GaAlAs2 (space group P3m1, trigonal), Si at the As position (Si_As) (site 1 of 6), 1 in 18 | HSE06 | theoretical largest Eg near the Fermi energy 1.525 eV | theoretical HOMO-LUMO energy gap ΔEHL 0.000 eV
HfMoN2 (11-20) surface (space group P-6m2, hexagonal), 7.4 Å film | PBEsol | E_surf 1.74 J m⁻²
HfZrO4 (space group I-4m2) | SevenNet-0 (machine-learned potential) | V/N 14.6 Å^3/atom
Sb2SSeI2 (space group Pmc21, orthorhombic), 2D sheet, 1 layer | LDA | EA 4.39 eV
Hf2VSe6 (space group C2/m) | PBE+D3(BJ) | unit cell dimension a 13.58 Å | b 3.595 Å | lattice constant c 8.656 Å | crystal density 7.236 g/cm³ | mean NN distance 2.587 Å | angle between the a and c axes of the conventional cell 106.7 degrees
Cd5HgS6 (010) surface (space group Cm, monoclinic), 12.6 Å film | r²SCAN | EA 4.47 eV
CuBiOTe (100) surface (space group P4/nmm, tetragonal), 4.0 Å film | PBEsol | work function 3.78 eV
zincblende gallium monophosphide (space group F-43m, cubic), neutral vacant Ga site (Va_Ga), 32-atom cell | PBEsol (remark: doubtful: the moment doesn't fit the electron count, so bands are partly filled on this k-mesh) | M_tot per cell 1.889 Bohr magnetons | max. atomic spin moment ms 0.150 Bohr magnetons
Cd2SSe (space group P3m1), neutral S interstitial, 36-atom cell, from the pure elements | r²SCAN | E_form 1.24 eV
niningerite (magnesium monosulfide), (110)-oriented surface, 9.2 Å film | HSE06@PBE | theoretical band gap 2.48 eV
AuGa (space group C2, monoclinic) | RPBE | theoretical band gap 0.00 eV [expt.: AuGa (B31): band gap = 0 eV (a metal, no gap)]
FeCoNi (010) surface (space group Imm2, orthorhombic), 5.3 Å film | PBEsol | magnetic moment 1.76 μB per atom